First-principles data

With r²SCAN+rVV10, we obtain for SrHgSiS4 (Pnn2) a formation energy of -1.2 eV/atom.

Calculations on rhombohedral HoBO3 (R-3c, #167) with r2SCAN meta-GGA yield a formation energy of -3.4 eV/atom.

Calculations on Y2WN4 (Pnma) with r2SCAN meta-GGA yield a formation energy of -1.5 eV/atom.

With r2SCAN meta-GGA, we obtain for hexagonal ordered Na1.5Li1.5Ge (P6_3/mcm, #193) a formation energy of -0.1 eV/atom.